Computed values

r²SCAN+rVV10 predicts that intermetallic ZrNbMn (Imma) has a density of states within about 0.2 eV of the Fermi level of 0.820 states/eV per atom, a spin polarisation near the Fermi level of -8.18 % and a largest spin moment on one atom of 2.317 μB.
LDA predicts that the manganese cobalt copper antimonide Mn2CoCuSb2 (R3m) has a density of states within about 0.2 eV of the Fermi level of 0.290 states/eV per atom, a spin polarisation near the Fermi level of 96.43 % and a largest spin moment on one atom of 3.574 μB.
GGA-PBEsol predicts that TiTaSiGe (Pmm2) (-0.8% biaxial strain in the (010) plane) has a density of states within about 0.2 eV of the Fermi level of 0.482 states/eV per atom, an energy relative to the unstrained cell of 1.171 meV/atom and a mean in-plane stress, positive in tension of -1.606 GPa.
LDA predicts that Mo3Co3Ge2Si (P-6) has a density of states within about 0.2 eV of the Fermi level of 1.298 states/eV per atom.